Relaxed structures from a DFT study of CoCp2 adsorbed on Si(100)-(2×1), with one F on each dimer atom

They can include metastable forms and reference structures, such as a clean host or a free molecule. Learned potentials proposed many of the starting structures, and made any amorphous part.

A slab (C10CoF8H26Si56, net moment 1 μB), relaxed in r2SCAN+rVV10 with the first 32 atoms held:
101
Lattice="10.8715 0 0 0 10.8715 0 0 0 31" pbc="T T F"
H 0.805 0.805 5.004
H 6.24 0.804 5
H 1.912 1.912 5.004
H 7.35 1.914 5
H 3.523 3.523 5.004
H 8.957 3.522 5
H 4.63 4.63 5.004
H 10.068 4.632 5
H 0.804 6.24 5
H 6.241 6.241 5.004
H 7.348 7.348 5.004
H 1.914 7.35 5
H 3.522 8.957 5
H 8.959 8.959 5.004
H 4.632 10.068 5
H 10.066 10.066 5.004
Si 0 0 5.927
Si 5.436 0 5.927
Si 2.718 2.718 5.927
Si 8.154 2.718 5.927
Si 0 5.436 5.927
Si 5.436 5.436 5.927
Si 2.718 8.154 5.927
Si 8.154 8.154 5.927
Si 4.077 1.359 7.286
Si 9.513 1.359 7.286
Si 1.359 4.077 7.286
Si 6.795 4.077 7.286
Si 4.077 6.795 7.286
Si 9.513 6.795 7.286
Si 1.359 9.513 7.286
Si 6.795 9.513 7.286
Si 8.135 0.02 8.642
Si 5.455 2.699 8.642
Si 10.854 2.736 8.639
Si 8.172 5.418 8.639
Si 2.702 5.452 8.642
Si 0.016 8.138 8.642
Si 5.418 8.172 8.639
Si 2.736 10.853 8.639
Si 1.359 1.359 9.931
Si 4.08 4.074 9.936
Si 6.795 6.795 9.931
Si 9.51 9.515 9.936
Si 6.795 1.359 10.067
Si 9.512 4.076 10.059
Si 1.36 6.795 10.059
Si 4.078 9.514 10.059
Si 10.869 0.008 11.25
Si 2.722 2.71 11.25
Si 5.444 5.433 11.25
Si 8.146 8.157 11.25
Si 0 5.435 11.443
Si 2.72 8.155 11.443
Si 8.157 2.721 11.452
Si 5.434 10.869 11.452
Si 9.569 1.311 12.722
Si 4.022 1.407 12.722
Si 1.412 4.018 12.705
Si 6.748 4.133 12.722
Si 4.137 6.743 12.705
Si 9.454 6.847 12.704
Si 6.843 9.457 12.722
Si 1.307 9.572 12.704
Si 2.207 0.503 13.903
Si 0.512 2.215 13.903
Si 4.936 3.218 13.894
Si 3.238 4.917 13.862
Si 7.651 5.947 13.903
Si 5.94 7.643 13.903
Si 10.354 8.672 13.861
Si 8.655 10.371 13.894
F 2.566 0.097 15.427
F 0.153 2.622 15.427
F 5.289 2.865 15.429
F 2.865 5.29 15.399
F 8.057 5.589 15.428
F 5.534 8.001 15.427
F 10.727 8.299 15.399
F 8.303 10.723 15.429
H 0.245 5.67 15.905
H 2.488 7.918 15.9
C 0.211 5.64 16.982
C 2.521 7.954 16.977
H 1.754 4.107 17.475
H 4.057 6.413 17.468
H 9.547 7.187 17.459
H 0.973 9.489 17.456
C 1.008 4.806 17.817
C 10.244 6.444 17.809
C 3.358 7.159 17.81
C 1.719 8.793 17.805
Co 1.364 6.802 18.195
C 0.706 5.135 19.164
C 10.56 6.145 19.159
C 3.032 7.463 19.158
C 2.021 8.479 19.155
H 1.175 4.716 20.041
H 10.134 6.618 20.031
H 3.455 6.995 20.034
H 1.551 8.905 20.027

A slab (C10CoF8H26Si56, net moment 1 μB), relaxed in r2SCAN+rVV10 with the first 32 atoms held:
101
Lattice="10.8715 0 0 0 10.8715 0 0 0 31" pbc="T T F"
H 0.805 0.805 5.004
H 6.24 0.804 5
H 1.912 1.912 5.004
H 7.35 1.914 5
H 3.523 3.523 5.004
H 8.957 3.522 5
H 4.63 4.63 5.004
H 10.068 4.632 5
H 0.804 6.24 5
H 6.241 6.241 5.004
H 7.348 7.348 5.004
H 1.914 7.35 5
H 3.522 8.957 5
H 8.959 8.959 5.004
H 4.632 10.068 5
H 10.066 10.066 5.004
Si 0 0 5.927
Si 5.436 0 5.927
Si 2.718 2.718 5.927
Si 8.154 2.718 5.927
Si 0 5.436 5.927
Si 5.436 5.436 5.927
Si 2.718 8.154 5.927
Si 8.154 8.154 5.927
Si 4.077 1.359 7.286
Si 9.513 1.359 7.286
Si 1.359 4.077 7.286
Si 6.795 4.077 7.286
Si 4.077 6.795 7.286
Si 9.513 6.795 7.286
Si 1.359 9.513 7.286
Si 6.795 9.513 7.286
Si 8.138 0.017 8.642
Si 5.452 2.702 8.642
Si 10.853 2.736 8.639
Si 8.172 5.418 8.639
Si 2.699 5.455 8.642
Si 0.02 8.134 8.642
Si 5.418 8.172 8.639
Si 2.736 10.854 8.639
Si 1.359 1.359 9.931
Si 4.074 4.08 9.936
Si 6.795 6.795 9.931
Si 9.515 9.51 9.936
Si 6.795 1.359 10.06
Si 9.514 4.078 10.06
Si 1.359 6.795 10.067
Si 4.076 9.512 10.06
Si 0.008 10.868 11.25
Si 2.711 2.721 11.25
Si 5.433 5.443 11.251
Si 8.157 8.146 11.25
Si 5.435 -0.001 11.443
Si 8.154 2.719 11.443
Si 10.869 5.434 11.452
Si 2.721 8.156 11.452
Si 9.572 1.307 12.704
Si 4.018 1.411 12.705
Si 1.407 4.022 12.723
Si 6.742 4.136 12.706
Si 4.133 6.747 12.723
Si 9.457 6.843 12.722
Si 6.847 9.454 12.705
Si 1.311 9.568 12.722
Si 2.215 0.511 13.903
Si 0.503 2.207 13.903
Si 4.917 3.236 13.864
Si 3.219 4.935 13.895
Si 7.643 5.939 13.903
Si 5.947 7.651 13.903
Si 10.371 8.654 13.894
Si 8.673 10.353 13.861
F 2.619 0.153 15.428
F 0.097 2.564 15.427
F 5.289 2.861 15.401
F 2.864 5.29 15.429
F 8.002 5.535 15.428
F 5.589 8.056 15.428
F 10.724 8.302 15.428
F 8.302 10.728 15.398
H 5.672 0.213 15.906
H 7.931 2.493 15.905
C 5.643 0.182 16.983
C 7.961 2.523 16.982
H 9.479 0.959 17.465
H 4.117 1.722 17.481
H 6.405 4.034 17.478
H 7.224 9.552 17.464
C 4.821 0.978 17.817
C 8.783 1.704 17.816
C 7.157 3.339 17.815
C 6.473 10.24 17.816
Co 6.81 1.345 18.203
C 5.159 0.677 19.172
C 8.496 2.022 19.17
C 7.461 3.005 19.17
C 6.152 10.524 19.17
H 4.735 1.146 20.046
H 8.929 1.554 20.04
H 6.987 3.425 20.044
H 6.626 10.096 20.04

A slab (C10CoF8H26Si56, net moment 1 μB), relaxed in r2SCAN+rVV10 with the first 32 atoms held:
101
Lattice="10.8715 0 0 0 10.8715 0 0 0 31" pbc="T T F"
H 0.805 0.805 5.004
H 6.24 0.804 5
H 1.912 1.912 5.004
H 7.35 1.914 5
H 3.523 3.523 5.004
H 8.957 3.522 5
H 4.63 4.63 5.004
H 10.068 4.632 5
H 0.804 6.24 5
H 6.241 6.241 5.004
H 7.348 7.348 5.004
H 1.914 7.35 5
H 3.522 8.957 5
H 8.959 8.959 5.004
H 4.632 10.068 5
H 10.066 10.066 5.004
Si 0 0 5.927
Si 5.436 0 5.927
Si 2.718 2.718 5.927
Si 8.154 2.718 5.927
Si 0 5.436 5.927
Si 5.436 5.436 5.927
Si 2.718 8.154 5.927
Si 8.154 8.154 5.927
Si 4.077 1.359 7.286
Si 9.513 1.359 7.286
Si 1.359 4.077 7.286
Si 6.795 4.077 7.286
Si 4.077 6.795 7.286
Si 9.513 6.795 7.286
Si 1.359 9.513 7.286
Si 6.795 9.513 7.286
Si 8.137 0.019 8.641
Si 5.455 2.703 8.64
Si 10.853 2.736 8.642
Si 8.17 5.417 8.64
Si 2.701 5.454 8.641
Si 0.02 8.137 8.639
Si 5.418 8.171 8.641
Si 2.736 10.852 8.639
Si 1.357 1.354 9.931
Si 4.079 4.079 9.935
Si 6.794 6.794 9.935
Si 9.519 9.516 9.931
Si 6.798 1.365 10.062
Si 9.508 4.075 10.062
Si 1.36 6.796 10.062
Si 4.077 9.514 10.062
Si 2.721 2.711 11.241
Si 8.163 8.152 11.24
Si 10.87 0.002 11.258
Si 5.436 5.437 11.259
Si 5.437 0.006 11.441
Si 10.867 5.436 11.442
Si 2.716 8.158 11.45
Si 8.155 2.718 11.459
Si 9.569 1.304 12.73
Si 4.023 1.413 12.714
Si 1.404 4.01 12.69
Si 6.74 4.133 12.727
Si 4.127 6.747 12.721
Si 9.461 6.851 12.713
Si 6.865 9.47 12.689
Si 1.305 9.57 12.721
Si 2.217 0.508 13.901
Si 0.513 2.213 13.906
Si 4.92 3.228 13.896
Si 3.207 4.917 13.865
Si 7.646 5.954 13.896
Si 5.958 7.668 13.865
Si 10.367 8.657 13.902
Si 8.661 10.361 13.906
F 2.619 0.122 15.419
F 0.149 2.618 15.424
F 5.264 2.879 15.438
F 2.787 5.269 15.395
F 7.996 5.61 15.437
F 5.607 8.092 15.393
F 10.756 8.254 15.419
F 8.256 10.725 15.424
H 3.029 7.864 15.739
H 5.281 5.62 16.322
C 2.863 8.031 16.79
H 1.291 6.521 17.273
H 4.351 9.61 17.281
C 5.164 5.733 17.387
C 1.943 7.31 17.612
C 3.563 8.95 17.607
H 3.524 4.289 17.843
H 6.611 7.351 17.872
C 4.227 5.024 18.201
C 5.87 6.643 18.209
Co 3.849 7.028 18.286
C 2.056 7.803 18.94
C 3.086 8.789 18.945
C 4.372 5.48 19.539
C 5.36 6.509 19.538
H 1.514 7.444 19.8
H 3.447 9.323 19.81
H 3.788 5.16 20.388
H 5.667 7.092 20.393
